First-principles data

HSE06 run on Si (silicon), magnesium on a lattice site (Mg_Si), charge -1, spin 1/2, about C3v symmetry, nucleus: Si with 4 Si at 2.34 to 2.36 Å, 6.17 Å from the atom with the most spin, mean of 3 alike (remark: the isotropic part lacks core polarization) finished: A_iso(²⁹Si) = -5.40 MHz, anisotropic ²⁹Si hyperfine constant b (A∥ = a + 2b) = -2.41 MHz